DFT results

With HSE06 hybrid DFT, we obtain for La2 O2 Sb2 Ti1 Zn1 (P-4m2) an enthalpy of formation of -1.88 eV/atom. With DFT (PBEsol), we obtain for Mn7 N2 Ni1 (P4/mmm) (remark: doubtful) an enthalpy of formation of -0.20 eV/atom. With HSE06 hybrid DFT, we obtain for Nb2AlSn3 (Fdd2) an enthalpy of formation of -0.13 eV/atom. Calculations on ZnAlNSe (R3m) with RPA@r2SCAN yield an enthalpy of formation of -0.75 eV/atom.